Calculated properties

Within PBEsol, V2W7 in P-3m1 is found to have a computed band gap of 0.00 eV. Within LDA, the ScCoH$_{3}$(100) surface in Cmcm (3.4 Å thick layer) (remark: doubtful: the gap is so narrow that the bands may be crossed or inverted) is found to have a computed band gap of 0.06 eV. Within r2SCAN, LuY$_{2}$Co$_{9}$ in R$\bar{3}$m is found to have a computed band gap of 0.00 eV. The (11-20) surface of Mg2Ni3In in P63/mmc (7.6 Å film) was studied in HSE12s, where its computed band gap equals 0.00 eV.